At the r2SCANh level, La3AcN2Te3 (Cm) shows a formation energy of -1.93 eV per atom.

According to r2SCAN meta-GGA, Tc3Rh (Pmmn) has a formation energy of -0.15 eV per atom.

According to r2SCAN+U, K2MgCrF6 (I4/mmm) has a formation energy of -3.23 eV per atom.

According to r2SCAN meta-GGA, Ba3Nb2Mo2O12 (P4/mmm) has a magnetic moment of 0.02 μB per atom.

At the r2SCAN+rVV10 level, Rb3KSe2 (P2_1/m) shows a formation energy of -1.28 eV per atom.

According to r2SCAN meta-GGA, La2GdAu3In3 (Amm2) has a magnetic moment of 0.00 μB per atom.

At the DFT (PBE) level, LaCr2Si2 (I4/mmm) shows a volume of 18.0 Å³ per atom.

At the r2SCAN meta-GGA level, LiNiBi (F-43m) shows a density of 8.27 g/cm³, an energy above competing phases of 122 meV/atom, a cohesive energy of 3.00 eV/atom and a states at Fermi level of 0.56 per eV per atom.

At the rev-vdW-DF2 level, HgO (Ama2) shows a density of 10.33 g/cm³. In experiments on HgO (Pnma), the density is 11.3 g/cm³.

According to r2SCAN+rVV10, AlB3O6 (P2_1/c) has a magnetic moment of 0.00 μB per atom.

According to r2SCAN meta-GGA, K4Nb2W3O16 (Fmm2) has a magnetic moment of 0.00 μB per atom.

At the HSE06 hybrid DFT level, AuI (P4_2/ncm) shows a calculated least direct gap of 3.49 eV, a density of 6.65 g/cm³ and an energy above competing phases of -89 meV/atom. When AuI (P42/n) is measured, the density is 8.25 g/cm³.

According to r2SCAN meta-GGA, TlMgGaO4 (R3m) has a magnetic moment of 0.00 μB per atom.

At the r2SCAN meta-GGA level, UCoC2 (P4/nmm) shows a largest atomic moment of 1.01 μB, a magnetisation of 0.00 T, a size of the spin polarisation at Fermi level of 0.0 % and a lead of parallel spins over the best other order of -39 meV per magnetic atom.

At the r2SCAN meta-GGA level, NaBiO3 (Pnma) shows a shear modulus of 68.9 GPa and a Young's modulus of 169 GPa.

According to r2SCAN meta-GGA, Ca2Rh3Al (R-3m) has a magnetic moment of 0.00 μB per atom.